Simulation summary

MoSSe in P3m1, neutral sulfur vacancy (V_{S}) (site 4 of 4), 36-atom cell, from the pure elements
functional: PBE+D3(BJ)
defect formation energy: 3.41 eV

Bi4SSeTe4 in C2/m, sheet, 2 layers
functional: PET-OMAD-S+D3(BJ) (machine-learned potential)
cleavage energy: 0.68 J/m2

Cd4ZnS2Se3 (100) surface in Imm2, 4.2 Å film
functional: optB88-vdW
electron affinity: 3.76 eV

CdHgSSe in R3m, neutral Se vacancy, 28-atom cell, from the pure elements
functional: PET-OMAD-S (machine-learned potential)
defect formation energy: 1.41 eV

ZnSnN2 in R3m, (11-20) surface, 8.5 Å film
functional: GGA-PBE
mean distance to the nearest neighbour: 2.008 Å
distance between the film's outermost nuclei: 6.954 Å
shortest distance between two atoms: 1.937 Å

Ge4Si3C in R3m
functional: r²SCAN
lattice constant a: 3.759 Å
lattice constant c: 37.16 Å

PbSnSe3 in R3m, sheet, 3 layers
functional: vdW-DF-cx
density of states within about 0.2 eV of the Fermi level: 0.302 states/eV per atom

half-Heusler LaPtBi, neutral platinum on the bismuth site (Pt_{Bi}), 24-atom cell
functional: GGA-PBE
mean outward shift of the defect site's first shell of neighbours: 0.136 Å
largest shift of a host atom: 0.136 Å

zinc-blende SiGe in F-43m, (110) surface, 21.8 Å film, hydrogen-capped
functional: r2SCAN+rVV10
ionization energy: 4.52 eV

Li3AgAuF5 in Imm2
functional: GGA-PBEsol
remark: doubtful: the cell and its end members may not have kept one structure
energy of mixing from Li3Ag2F5 and Li3Au2F5 in the Immm structure: 28.35 meV/atom

monoclinic HfO2 (010) surface, 10.3 Å film
functional: HSE06@PBE
calculated band gap: 3.28 eV
measured: bulk HfO2 (monoclinic, P21/c): band gap = 6.0 eV (approximate)

ScNbGa2Sb2 (010) surface in Amm2, 5.9 Å film
functional: GGA-PBE
remark: doubtful
density of states within about 0.2 eV of the Fermi level: 0.622 states/eV per atom